HgSe in P3221 by PBE (remark: doubtful) -> direction-averaged optical dielectric constant 8.638; vs experimental value: HgSe (F-43m): electronic permittivity = 14 (2.4e+18 carriers per cm³, at 16300 nm, lattice part, derived from reflection minimum and measured electron mass, plasma reflection minimum)
Pt2Mo-type VNi2 in Immm, -1% uniaxial strain along [010] by optB88-vdW -> DOS within ~0.2 eV of E_F 0.856 states/eV per atom, ⟨v_F⟩ 3.498 10⁵ m/s
rhombohedral Rb4CdAsP in R3m by r2SCAN+D3(BJ) -> hole effective mass (harmonic mean over directions) 2.029 mₑ
cubic TaFe2 in Fd-3m by MACE-MPA-0 (machine-learned potential) (remark: without LO-TO splitting) -> ω_max(Γ) 308 cm-1
rhombohedral MgScGaO4 in R3m by PBEsol -> unit-cell parameter a 3.299 Å, c-axis length 25.05 Å, D_calc 4.283 g/cm³, ⟨d_NN⟩ 1.971 Å, shortest center-to-vertex distance in the O coordination polyhedron 1.906 Å, longest O–neighbour distance in the first coordination sphere 2.156 Å
HfZr4N5 in R-3m by PET-MAD-S 1.6 (machine-learned potential) -> single-crystal elastic constant C44 167.7 GPa, isotropic Poisson ratio (VRH) 0.241, polycrystalline longitudinal sound velocity 6.755 km s⁻¹, polycrystalline transverse sound velocity 3.945 km s⁻¹, Debye temperature from elastic constants 567.9 K
trigonal ordered Hg0.25Zn0.75Te in P3m1, under biaxial strain of +3% in the (11-20) plane by r2SCAN -> unit-cell parameter a 4.464 Å, c-axis length 14.95 Å, D_calc 5.997 g/cm³, ⟨d_NN⟩ 2.708 Å, shortest center-to-vertex distance in the Zn coordination polyhedron 2.687 Å, longest Zn–neighbour distance in the first coordination sphere 2.732 Å
tetragonal bismuth dioxide in P4_2/mnm, starting space group Imma by r2SCAN -> D_calc 8.656 g/cm³, ⟨d_NN⟩ 2.224 Å, unit-cell parameter a 5.111 Å, c-axis length 3.539 Å, shortest distance between bismuth and a neighbouring atom 2.224 Å
Ti7TaSiC3 in Cm by PBE -> shortest center-to-vertex distance in the Ta coordination polyhedron 2.132 Å, longest Ta–neighbour distance in the first coordination sphere 2.132 Å
tetragonal YNi4Ge2 in P4_2/mnm by PBE -> total magnetic moment per atom 0.00 μ_B/atom
rhombohedral ordered AlP0.5As0.5 in R3m, under biaxial strain of +3.6% in the (0001) plane by PET-OMat-S (machine-learned potential) -> energy difference ΔE with respect to the unstrained lattice 28.07 meV per atom, average in-plane stress (tensile positive) 5.349 GPa
NbReS2Te2 in P-6m2 by PBE -> DOS within ~0.2 eV of E_F 0.985 states/eV per atom
Na2CoF4 in P21/c by PBE+U -> maximum local spin moment 2.770 μB
rhombohedral SnGeSeTe in R3m by LDA -> VRH shear modulus G 30.13 GPa, E_VRH 74.09 GPa, single-crystal elastic constant C11 101.8 GPa, single-crystal elastic constant C12 23.56 GPa, single-crystal elastic constant C13 29.79 GPa, single-crystal elastic constant C33 55.22 GPa
MgAs2O6 in P-421m by r2SCAN -> computed minimum direct band gap 0.556 eV
monoclinic RuVO4 in P2_1/c, cell parameters taken from RuNbO4 by PBE -> DOS within ~0.4 eV of E_F 0.841 states/eV per atom, degree of spin polarisation around E_F 9.55 %, maximum local spin moment 0.930 μB
CaH2O2, sheet, on the lattice of CdH2O2 by MS2 -> computed energy band gap 4.20 eV
YScAl2N4 in Pmm2, -0.75% biaxial strain in the (100) plane by PBE -> longest Al–neighbour distance in the first coordination sphere 2.285 Å, strain along the (100) plane normal 0.306 %
W2MoS3Se3, two-dimensional structure, +1.2% in-plane uniaxial strain perpendicular to the shortest lattice vector by PBEsol -> energy difference ΔE with respect to the unstrained lattice 1.510 meV per atom, σ_2D (uniaxial, tensile positive) 1.515 N/m
InI in F-43m by r2SCAN -> heat of formation -0.47 eV per atom; vs experimental value: InI (Cmcm): formation enthalpy = -116.3 kJ/mol (298 K)
monoclinic PbHgSe2 in Cm by r2SCAN+rVV10 -> V/N 29.1 Å3/atom
tetragonal Ba2ZrTiO6 in P4/mmm, shear strain of +0.75% between the [001] and [100] directions by PBEsol -> ⟨d_NN⟩ 2.177 Å, shortest center-to-vertex distance in the Ba coordination polyhedron 2.878 Å, longest Ba–neighbour distance in the first coordination sphere 2.900 Å
tetragonal BaCaTi2O6 in P4/mmm by PBEsol -> CBM effective mass 0.55 mₑ
tetragonal ordered Hf0.75Zr0.25O2 in P-4m2, under biaxial strain of -2% in the (100) plane by PBE -> computed energy band gap 4.26 eV
trigonal ordered Mg0.5Zn0.5O in P3m1, shear strain of +4.5% between the [1-100] and [11-20] directions by HSE06@PBE -> computed energy band gap 3.38 eV; vs experimental value: Mg0.5Zn0.5O (alloy): band gap = 4.5 eV (film, metastable solid solution)
trigonal Al3As2Sb in P3m1, under biaxial strain of -3% in the (11-20) plane by PBE0@PBE -> computed energy band gap 1.64 eV
In12P6As3BiSb2 in P1 by PBEsol -> heat of formation -0.12 eV per atom
CaAl2HfO6 in P4/mmm by r2SCAN -> CBM effective mass 0.60 mₑ
V2CB in P4/mmm by RPBE -> DOS within ~0.2 eV of E_F 0.458 states/eV per atom, ⟨v_F⟩ 3.729 10⁵ m/s
rhombohedral LuGaAl2O6 in R3 by r2SCAN -> V/N 9.9 Å3/atom
1T-hafnium disulfide in P-3m1, under biaxial strain of +3% in the (0001) plane by optB88-vdW -> V/N 23.3 Å3/atom
cubic CuLi2Sb in Fm-3m by HSEsol -> computed energy band gap 0.00 eV